{"formula": "HfCo2NiSi5", "sg": "P3m1", "case": "+1.6% uniaxial strain along [0001], other dimensions held", "xc": "r²SCAN", "computed electronic band gap [eV]": 0.00}
{"formula": "intermetallic NiCu₉", "sg": "No. 8", "case": "-1% uniaxial strain along [001]", "xc": "r²SCAN", "computed electronic band gap [eV]": 0.00, "experiment": "unstrained Cu0.9Ni0.1 (alloy): band gap 0 eV (metallic, no gap)"}
{"formula": "Cu3Te6BrCl2", "sg": "P1", "case": "on the lattice of Au3Te6BrCl2", "xc": "MN12-SX", "computed electronic band gap [eV]": 0.00}
{"formula": "Hf2ZrSnO8", "sg": "P-42m", "xc": "GGA-PBEsol", "computed electronic band gap [eV]": 3.97}